Computed values

- LuScO3 [#160]: DFT-PBEsol elastic stiffness constant C13 115.2 GPa, elastic stiffness constant C33 227.2 GPa, elastic stiffness constant C44 68.25 GPa, Poisson's ratio from the Hill-averaged bulk and shear moduli 0.333, longitudinal sound speed in the polycrystalline material 6.050 km/s, polycrystalline shear wave velocity 3.025 km/s
- Sc2TeN [#123]: DFT-PBEsol elastic stiffness constant C13 30.99 GPa, elastic stiffness constant C33 243.4 GPa, elastic stiffness constant C44 38.52 GPa, Poisson's ratio from the Hill-averaged bulk and shear moduli 0.243, longitudinal sound speed in the polycrystalline material 5.930 km/s, polycrystalline shear wave velocity 3.453 km/s
- Sc2S2Se [#166]: r2SCAN+D3(BJ) elastic stiffness constant C13 13.40 GPa, elastic stiffness constant C33 48.63 GPa, elastic stiffness constant C44 9.89 GPa, Poisson's ratio from the Hill-averaged bulk and shear moduli 0.265
- CrFe5Ga2 [I4/mmm]: DFT-r2SCAN (remark: doubtful: it relaxed to a cell whose proportions differ from the given one's by over 8%) elastic stiffness constant C13 95.94 GPa, elastic stiffness constant C33 270.5 GPa, elastic stiffness constant C44 89.30 GPa, largest atomic spin magnetic moment 2.787 μ_B, Poisson's ratio from the Hill-averaged bulk and shear moduli 0.322, longitudinal sound speed in the polycrystalline material 5.309 km/s
- Li4SnS4 [I-42m]: WC elastic stiffness constant C13 14.81 GPa, elastic stiffness constant C33 14.45 GPa, elastic stiffness constant C44 7.94 GPa, Poisson's ratio from the Hill-averaged bulk and shear moduli 0.285, longitudinal sound speed in the polycrystalline material 3.669 km/s, polycrystalline shear wave velocity 2.012 km/s
- RuPt6Ni [#123]: DFT-r2SCAN elastic stiffness constant C13 194.5 GPa, elastic stiffness constant C33 338.5 GPa, elastic stiffness constant C44 103.4 GPa, largest atomic spin magnetic moment 1.970 μ_B, Poisson's ratio from the Hill-averaged bulk and shear moduli 0.335, longitudinal sound speed in the polycrystalline material 4.375 km/s
- Co7SnAl4 [P-3m1]: DFT-PBEsol elastic stiffness constant C13 100.6 GPa, elastic stiffness constant C33 280.2 GPa, elastic stiffness constant C44 66.04 GPa, largest atomic spin magnetic moment 1.312 μ_B, Poisson's ratio from the Hill-averaged bulk and shear moduli 0.324, longitudinal sound speed in the polycrystalline material 6.006 km/s
- Fe2Co2Sn [R-3m]: DFT-r2SCAN elastic stiffness constant C13 91.12 GPa, elastic stiffness constant C33 269.6 GPa, elastic stiffness constant C44 61.51 GPa, largest atomic spin magnetic moment 2.991 μ_B, orbital moment of the most magnetic element 0.049 μ_B, Poisson's ratio from the Hill-averaged bulk and shear moduli 0.292
- HfSHCl [#160]: rVV10 elastic stiffness constant C13 10.08 GPa, elastic stiffness constant C33 46.04 GPa, elastic stiffness constant C44 8.61 GPa, Poisson's ratio from the Hill-averaged bulk and shear moduli 0.265
- MoS2 [R-3m]: r2SCAN+D3(BJ) elastic stiffness constant C13 17.10 GPa, elastic stiffness constant C33 63.87 GPa, elastic stiffness constant C44 18.39 GPa, Poisson's ratio from the Hill-averaged bulk and shear moduli 0.175
- Fe2WCSn [#123]: DFT-PBEsol elastic stiffness constant C13 101.0 GPa, elastic stiffness constant C33 536.8 GPa, elastic stiffness constant C44 83.77 GPa, largest atomic spin magnetic moment 1.712 μ_B, Poisson's ratio from the Hill-averaged bulk and shear moduli 0.288, longitudinal sound speed in the polycrystalline material 5.711 km/s
- KNaPH [P3m1]: AM05 elastic stiffness constant C13 3.49 GPa, elastic stiffness constant C33 26.35 GPa, elastic stiffness constant C44 4.26 GPa, Poisson's ratio from the Hill-averaged bulk and shear moduli 0.283, longitudinal sound speed in the polycrystalline material 4.097 km/s, polycrystalline shear wave velocity 2.255 km/s
- YSiO [#166]: DFT-PBEsol elastic stiffness constant C13 58.69 GPa, elastic stiffness constant C33 194.1 GPa, elastic stiffness constant C44 74.54 GPa, 50th-percentile optical transition energy 3.562 eV, Poisson's ratio from the Hill-averaged bulk and shear moduli 0.246, longitudinal sound speed in the polycrystalline material 6.862 km/s
- As2SSe2 [#166]: rev-vdW-DF2 elastic stiffness constant C13 21.70 GPa, elastic stiffness constant C33 41.54 GPa, elastic stiffness constant C44 20.60 GPa, Poisson's ratio from the Hill-averaged bulk and shear moduli 0.228
- CoPt5 [#123]: DFT-PBEsol elastic stiffness constant C13 223.1 GPa, elastic stiffness constant C33 353.1 GPa, elastic stiffness constant C44 90.56 GPa, largest atomic spin magnetic moment 1.923 μ_B, orbital moment of the most magnetic element 0.060 μ_B, Poisson's ratio from the Hill-averaged bulk and shear moduli 0.359
- AlPGeS [#156], lattice fixed to that of AlPSiS: rev-vdW-DF2 elastic stiffness constant C13 17.14 GPa, elastic stiffness constant C33 40.97 GPa, elastic stiffness constant C44 9.91 GPa, Poisson's ratio from the Hill-averaged bulk and shear moduli 0.266